First-principles data

Task: estimate the PBEsol ΔSCF on r2SCAN+rVV10 geometries result for a surface Cu atom (bonded to H and 9 Cu, and to Si of the adsorbate; 0.1 Å above the adsorbate-free surface's top heavy atom) beside intact adsorbed Si2H6 on bare Cu(111) surface (at a coverage of 1.14/nm²) (remark: its lab check passed, but had no case like this; partly dissociated, with a bond stretched by over 18%; at best metastable, as a reacted form is lower).
Answer: Cu 2p3/2 core-level binding energy relative to EF (calibrated against one experimental peak) 933.02 eV and binding energy offset of the copper 2p3/2 photoemission peak from the substrate's own peak 0.21 eV